First-principles data

hexagonal BO3Tl3 (space group P6_3/m, No. 176) | HSEsol | calculated smallest direct gap 2.10 eV | calculated Eg^SOC 1.90 eV | ρ_calc 8.24 g/cm³ | ΔE vs. competing phases -35 meV/atom